Computed values

Ba<sub>2</sub>UMnS<sub>2</sub>O<sub>4</sub> in I4/mmm | r2SCAN meta-GGA | volume: 19.3 Å3/atom
Rb<sub>4</sub>K<sub>2</sub>AsP in C2/m | MACE-MPA-0 (machine-learned potential) | volume: 40.3 Å3/atom
Ag<sub>7</sub>AuSn in Imm2 | HSE12s | volume: 18.4 Å3/atom
CrTaC2 in P4/mmm | MACE-MPA-0 (machine-learned potential) | volume: 10.0 Å3/atom
NbCo<sub>2</sub>Al<sub>3</sub> in P4/mmm | DFT (PBEsol) | volume: 12.9 Å3/atom
Au3Ge in P63/mmc | PET-MAD-S 1.6 (machine-learned potential) | volume: 17.8 Å3/atom
Cs2TlAs in P21/m | r2SCAN meta-GGA | volume: 41.5 Å3/atom
InGa<sub>5</sub>TeSe<sub>2</sub>S<sub>3</sub> in Cm | r²SCAN+D3(BJ) | volume: 25.0 Å3/atom